According to SOGGA, the (11-20) surface of V3CoNi2Si3 (space group P3m1, #156) (slab thickness = 7.4 Å) has a computed electronic band gap of 0.00 eV.